DFT results

Within DFT (LDA), C14H14N4O4 [P-1] (at p = 1 GPa) (remark: doubtful) is found to have an electron effective mass of 3.20 mₑ.
C24H18NPS [P-1] (at p = 2 GPa) was studied in rVV10, where its electron effective mass equals 3.44 mₑ.
Within DFT-PBEsol, TiSiO4 [P2_1] (remark: doubtful) is found to have an electron effective mass of 6.11 mₑ.
Within DFT-HSE06, ZnCuCsSe2 [Cmme] is found to have an electron effective mass of 0.26 mₑ.
Within DFT-r2SCAN, ordered Mg0.5Hg0.5S [P3m1] (at p = 2 GPa) is found to have an electron effective mass of 0.16 mₑ.
CAtN [R3m] (fixed CIN cell) was studied in rVV10 (remark: doubtful), where its electron effective mass equals 0.90 mₑ.
RbBrCl2 [R-3m] was studied in rMGGAC, where its electron effective mass equals 1.41 mₑ.
Mg4Pb3S6Se [R3m] was studied in DFT (LDA), where its electron effective mass equals 0.77 mₑ.
Within DFT-HSE06, Na2CsSbSe4 [I-42m] (+1.6% [100] uniaxial strain, lateral dimensions fixed) is found to have an electron effective mass of 0.82 mₑ.
chalcopyrite-type CuPN2 was studied in mTASK, where its electron effective mass equals 0.37 mₑ.
Within HSE06+D3, Ga2ZnS4 [P-3m1] (fixed ZnIn2S4 cell) is found to have an electron effective mass of 0.25 mₑ.
B8 MgTe ((0001) in-plane biaxial strain of +3%) was studied in LDA (VWN), where its electron effective mass equals 0.27 mₑ.
Within mBJ, AlBNP [C2/m] (at p = 10 GPa) is found to have an electron effective mass of 0.58 mₑ.
Within TASK, α-CaF2 (+1% [111] uniaxial strain, lateral dimensions fixed) is found to have an electron effective mass of 2.24 mₑ.
SOI2 [P21/m] was studied in v2-sregTM, where its electron effective mass equals 1.00 mₑ.
Within DFT-HSE06, BeAs2 [C2/c] ((001) in-plane biaxial strain of -1.6%) (remark: doubtful) is found to have an electron effective mass of 0.37 mₑ.